DFT results

formula	system	functional	remark	infrared intensity I$_{⊥}$ (per cell, field perpendicular to the surface plane) [km/mol]
alpha-cristobalite SiO$_{2}$ (101) surface carrying 4.9 × 10¹⁴ single silanols/cm²	band of the symmetric W-F stretch of F bonded to W (one mode per cell) at the reacting site after the step O-SiMe3* + WF6 → O-WF5* + SiMe3F (earlier: SiMe3(NMe2) binds at O-H and loses NMe2 as HNMe2), cell covering 1.6 square nanometres	DFT-PBEsol	not checked against measurements; the product may have lower forms; less sure, as it couples to atoms that were held	53